First-principles data

- TiN(001)/m-HfO2(010)/TiN(001) stack, Hf atom (bonded to 5 O at 2.06 to 2.28 Å, 1 F at 2.10 Å and 1 N at 2.45 Å; bonded to the added F; 2.6 Å into the monoclinic HfO2(010) from the electrode's outer plane) at F on O's site (2.1 Å into the monoclinic HfO2(010) from the electrode's outer plane) in a stack: PBEsol ΔSCF on r²SCAN geometries (remark: atoms' shifts narrowly missed their lab check; one small model of the interface; the stack has a lower, rebuilt form; includes a wider rearrangement of the stack; atoms move off their sites; a final state screened by an electron from the metal, up to 1 eV under the poorly screened one; the oxide's binding energies are probably too high) difference of the Hf 4f binding energy from that of gaseous HfF4 (the solid's counted from the Fermi level, and the gas's from the vacuum level) -8.11 eV